Computed values

Task: estimate the PBEsol result for BaPtAuAsSb (space group P4/nmm).
Answer: cell volume per atom 23.0 Å³/atom

Task: estimate the SG4 result for Ag6TeO6 (space group R-3) (remark: doubtful: the gap is so narrow that the bands may be crossed or inverted).
Answer: computed band gap 0.12 eV

Q: What does r2SCAN give for Cu2SiTe3 (space group Cc)?
A: The cell volume per atom is 26.0 Å³/atom.

Task: estimate the WC result for Cu2BiSbS2F4 (space group Amm2) (remark: doubtful: it includes the strain energy of another functional's geometry).
Answer: energy of mixing ΔE_mix (reference states: CuBiSF2 and CuSbSF2, both in space group Cmcm) 0.436 meV atom⁻¹